DFT results

Within HSE, the vacancy-Mg pair (V_Al–Mg_Al) in corundum (aluminum oxide) (charge -1, spin 1/2, about C1 symmetry, nucleus: Al with 6 O at 1.76 to 2.08 Å, 1.92 Å from the atom with the most spin) (remark: the ground state is unsure; the isotropic part lacks core polarization) is found to have an aluminum-27 A-tensor principal value closest to zero of -13.2 MHz, a principal ²⁷Al hyperfine coupling of second-largest magnitude of -17.1 MHz and an aluminum-27 A-tensor principal value with the largest magnitude of -17.2 MHz.
Within PBEsol (partly with r²SCAN force constants) + T-matrix and Boltzmann transport, Si substituting for Be in wurtzite beryllium oxide (P6_3mc, hexagonal) (neutral, 1e20 defects/cm³) (remark: the same calculation in r2SCAN missed its lab check; rough, as a distortion around the defect is nearly unstable) is found to have a mean defect scattering rate of 3 THz phonons of 160 ns⁻¹, a mean defect scattering rate of 4 THz phonons of 44 ns⁻¹, a mean defect scattering rate of 6 THz phonons of 230 ns⁻¹, a mean defect scattering rate of 8 THz phonons of 170 ns⁻¹, a mean defect scattering rate of 12 THz phonons of 150 ns⁻¹ and a mean defect scattering rate of 16 THz phonons of 150 ns⁻¹.
Within r²SCAN, Ge substituting for P in zinc-blende boron phosphide (F-43m, cubic) (charge -1) is found to have a diagonal element of the isotropic on-site force-constant matrix of Ge of 20.9 eV/Å².
H2O adsorbed on a full inhibitor layer of aniline (bound by aniline → C6H6N* + ½ H2; 5.4 per nm²) on clean Cu(111) (1.48 nm² cell, gas at 10 Pa) was studied in transition-state theory on r²SCAN+rVV10 (remark: this method missed its lab check on layers' densities and losses; the reference surface relaxed to a lower form), where its log10 of the fractional coverage of physisorbed or chemisorbed intact molecules in equilibrium with the gas at 250 °C, not counting reactions equals -10.7.
Within PBE0-D3(BJ)//ωB97X-D3(BJ), the gas-phase ion-pair formation e⁻ + BBr3(SMe2) → BBr2(SMe2)⁺ + Br⁻ + e⁻ (remark: not checked against measurements) is found to have a thermodynamic threshold (T = 0 K) of 6.33 eV.
Within rev-vdW-DF2//r²SCAN+rVV10, the etch step SF4(g) → 2 F (each on 1 Hf) + SF2 (on 1 O) (SF4 breaking its S-F bond) on bare amorphous HfO2 (1.19 nm² cell) (remark: not checked against measurements; one patch of a glass that a learned potential made) is found to have a reaction energy ΔEr from the isolated reactants to the product of -3.27 eV.
Within harmonic transition-state theory on optB88-vdW//rev-vdW-DF2, the reaction Ti(CH3)(Cp)* → Ti(Cp)* + CH3* on Si-terminated TiSi(210) (axes b < c < a) (remark: the same calculation in rev-vdW-DF2 missed its lab check on barriers) is found to have a log10 of the rate constant of the forward reaction in s⁻¹ at 200 °C of 1.4, a log10 of the rate constant of the forward reaction in s⁻¹ at 300 °C of 3.6, a log10 of the rate constant of the forward reaction in s⁻¹ at 400 °C of 5.2 and a log10 of the reverse rate constant in s⁻¹ at 300 °C, per site at unit coverages of 9.8.
AlMe2Cl adsorbed on the bare TiC(100) surface (coverage 0.82 per nm², intact) was studied in rev-vdW-DF2 (remark: the same calculation in r2SCAN+rVV10 missed its lab check; counts from the monomer, though the vapour can be largely dimers), where its ΔE_ads (negative means binding) equals -1.85 eV.
gaseous Mg(allyl)2 (name: bis(allyl)magnesium) was studied in binary-encounter-Bethe (BEB) theory on Hartree-Fock orbitals with an ωB97M-V threshold (remark: not checked against measurements), where its electron-impact TICS at 8 eV equals 0.148 Å², its electron-impact TICS at 10 eV equals 1.28 Å², its electron-impact TICS at 12 eV equals 2.30 Å², its electron-impact TICS at 15 eV equals 4.15 Å², its electron-impact TICS at 20 eV equals 7.89 Å² and its electron-impact TICS at 30 eV equals 13.2 Å².
wurtzite-type GaN with scandium substituted on 8.33% of the cation sites ((0001) film at -2% biaxial strain, one quasi-random Ga44Sc4N48 cell) was studied in r²SCAN (remark: the same calculation in r2SCAN+rVV10 missed its lab check), where its basal-plane high-frequency permittivity ε∞,11, 3 ∥ c equals 5.36 and its electronic dielectric constant along [0001] equals 5.65.
the gas-phase ion-pair formation e⁻ + MoCpBr2 → MoCpBr⁺ + Br⁻ + e⁻ was studied in B2GP-PLYP-D3(BJ)//ωB97X-D3(BJ) (remark: not checked against measurements), where its thermodynamic threshold (T = 0 K) equals 6.60 eV.
Within CCSD(T)//ωB97X-D3(BJ), the gas-phase dissociative electron attachment e⁻ + TaMeCl2 → TaCl2⁻ + CH3 (remark: not checked against measurements; a ground state's spin is unsure) is found to have a thermodynamic threshold (T = 0 K) of 1.34 eV.
Within HISS, the molecular N2 interstitial defect in amorphous GaZnO (Ga/Zn = 2/1) (at a site beside a void where it rests at charge 0 as an N2 molecule, with N bonded to no metal, and N bonded to Zn at 2.34 Å, Fermi level at the conduction band minimum, against N2 gas) (remark: a learned potential made the glass; not checked against measurements; without dispersion; one site in one model) is found to have an E_form, charge state 0 of 0.81 eV.
Within r²SCAN+rVV10, polar orthorhombic (Pca21) Hf0.5Zr0.5O2 with Sn on 18.8% of the cation sites (stress-free, one quasi-random Hf13Zr13Sn6O64 cell, uniform polarization reversal with oxygen crossing the cation planes, through Pbcm) is found to have a volume per cation site at the transition state of 32.66 Å3 and a theoretical bandgap (at the transition state) of 3.9 eV.
Within harmonic transition-state theory on optB88-vdW//rev-vdW-DF2, the reaction Al(dmap)Cl2* → AlCl2* + dmap* on Al/Ni-terminated NiAl(110) (dmap: 1-dimethylamino-2-propoxide) (remark: the same calculation in rev-vdW-DF2 missed its lab check on barriers; DFT didn't follow the whole path) is found to have a log10 of the reverse rate constant in s⁻¹ at 300 °C, per site at unit coverages of 9.0 and a log10 of the reactive uptake coefficient per gas-surface collision at T = 300 °C of -0.2.
Within r²SCAN-D4/SMD//B3LYP-D4 with 12 explicit outer waters, the aqueous half-reaction [WO2(OH)2(H2O)2] + H⁺ + e⁻ ⇌ [WO(OH)3(H2O)2] (remark: the method's mean absolute error on like measurements is 0.30 V) is found to have a standard electrode potential relative to the standard hydrogen electrode (SHE) of -0.75 V.